When Ir-193 Mossbauer data on MoIrSi (Pnma, #62) is calculated with r2SCAN, the Ir isomer shift relative to Ir metal is 0.17 mm/s.